Calculated properties

amorphous Zn2SiO4, reaction Si-O + H2 → Si-H + H-O of one molecule with one Si-O bond, at one 1.68 Å bond picked as typical, with the attacked Si bonded to 4 O, and the leaving O to 1 Si and 3 Zn at angles of 87°, 108° and 108° to the bond, before the molecule comes | r2SCAN+rVV10 (remark: a learned potential made the glass) | Bader atomic charge Q of the attacked silicon centre: 3.21 e | partial charge (Bader) on the leaving O: -1.45 e
rocksalt-structured AlN with 25% of its cation sites taken by Be and 25% by Ti, stress-free, Al24Be12Ti12N48 SQS supercell, one configuration | r2SCAN+rVV10 (remark: not checked against measurements) | a-axis length: 4.080 Å
hydroxylated monoclinic ZrO2(-111), with 4.5 bridging OH per nm², N atom (bonded to 2 N, and to Zr of the surface) of intact adsorbed benzotriazole, coverage 0.75 per nm² | r2SCAN ΔSCF on r2SCAN+rVV10 geometries (remark: its lab check passed, but had no case like this; at best metastable, as a reacted form is lower; a bond of the surface opens) | BE(N 1s) relative to E_vac of the surface prior to adsorption (single-line experimental calibration): 405.59 eV
aluminum nitride, nitrogen vacancy complexed with aluminum-site germanium, charge -1, spin 1/2, about Cs symmetry, nucleus: Al with 3 N at 1.94 to 1.98 Å, with the most spin | DD-PBE0 on HSE06 geometries (remark: this charge is never the stable one; the isotropic part lacks core polarization) | isotropic hyperfine parameter a for ²⁷Al: 39.0 MHz | ²⁷Al dipolar hyperfine coupling b (A_∥ = a_iso + 2b): 8.53 MHz